{"formula": "TaN", "sg": "P6̄m2, #187", "case": "WC structure, under uniaxial compressive stress along [0001]", "xc": "r²SCAN", "length of the most stretched Ta–N bond at 0% compressive strain [angstrom]": 2.226, "length of the most stretched Ta–N bond at 0.8% compressive strain [angstrom]": 2.220, "length of the most stretched Ta–N bond at 2% compressive strain [angstrom]": 2.212, "length of the most stretched Ta–N bond at 4% compressive strain [angstrom]": 2.199, "length of the most stretched Ta–N bond at 6% compressive strain [angstrom]": 2.186, "length of the most stretched Ta–N bond at 8% compressive strain [angstrom]": 2.174}